Simulation summary

| formula | symmetry | theory | result |
|---|---|---|---|
| Ta2PtAl intermetallic | Immm | r²SCAN | NN Pt–Al separation 2.72 Å; d_NN(Ta–Ta) 2.72 Å |
| Mg30ZnCoO32 (magnesium zinc cobalt oxide) | P4/mmm | r2SCAN+U | occupation n_3d per Zn atom 9.9; DOS-weighted average of E − E_VBM over occupied Zn 3d states -4.99 eV; occupation n_3d per Co atom 7.2; DOS-weighted average of E − E_VBM over occupied Co 3d states -2.58 eV; occupation n_2p per O atom 5.5; DOS-weighted average of E − E_VBM over occupied O 2p states -2.85 eV |
| Sr2InGaS5 | Cmc21 | r²SCAN | occupation n_5s per In atom 0.9; DOS-weighted average of E − E_VBM over occupied In 5s states -5.60 eV; occupation n_5p per In atom 1.6; occupation n_4s per Ga atom 1.0; DOS-weighted average of E − E_VBM over occupied Ga 4s states -7.19 eV; occupation n_4p per Ga atom 1.7 |
| TaMoPt6 intermetallic | Pmm2 | r²SCAN | avg. Bader charge (Ta) 1.86 e; avg. Bader charge (Mo) 1.28 e; avg. Bader charge (Pt) -0.52 e |
| Y2NiGa2 | C2/m | r²SCAN | ε′(633 nm) -2.9; dielectric loss factor ε″ at 633 nm wavelength 14 |
| In4Sb2S9 | P-3c1 | r²SCAN | avg. Bader charge (In) 1.45 e; avg. Bader charge (Sb) 1.34 e; avg. Bader charge (S) -0.94 e |
| Pb2IF3 | Cmcm | r2SCAN + SOC | r2SCAN gap with SOC 2.91 eV |
| K7NaZn2O6 (potassium sodium zinc oxide) | P-1 | r²SCAN | ΔE_f -1.41 eV atom⁻¹ |